Calculated properties

At the GGA-PBEsol level, the band of the skeletal bend at Mo bonded to three N and O (mixed with the Mo-N stretch of N bonded to C and Mo; skeletal bend at C bonded to three C and N; the higher in wavenumber of 2 such; one mode per cell) at the reacting site after the step O-H* + Mo(NtBu)2(NMe2)2 → O-Mo(NtBu)2(NMe2)* + HNMe2 on low-cristobalite SiO2(101) (single-silanol coverage: 4.9 nm⁻²) (in-plane cell area of 1.6 nm²) (remark: not checked against measurements; the product may have lower forms) shows an infrared intensity (per cell, field normal to the surface) of 1.1 km/mol.